Calculated properties

- In-doped Σ11 (332)[1-10] symmetric tilt grain boundary in fcc Cu, solute at the Cu site with the most free volume, 1 atom per 1.20 nm²: r2SCAN (remark: this method missed its lab check) segregation energy ΔE_seg from a bulk Cu substitutional site (negative if bound) -0.67 eV
- palladium segregated at the Cu(111)∥C-terminated 3C-SiC(-1-1-1) coincidence interface, solute on the most compressed Cu site, one per 0.72 nm², 13:9 cell match, 13.9° rotation, SiC strain -1.4% and -1.4%: r2SCAN (remark: not checked against measurements; an idealized interface, with no sites tried inside the SiC) segregation energy ΔE_seg from a bulk Cu substitutional site (negative if bound) 0.18 eV
- Ir at the Cu(111)/β-Si3N4(0001) coincidence interface, A = 0.50 nm² per solute, coincidence lattice of 9:1 surface meshes, azimuthal rotation 0°, Si3N4 strained by -0.3% and -0.3%: PBEsol (remark: not checked against measurements; an idealized interface, with no sites tried inside the Si3N4) min E_seg vs. substitutional solute in bulk Cu (E_seg < 0: segregation favored) -0.30 eV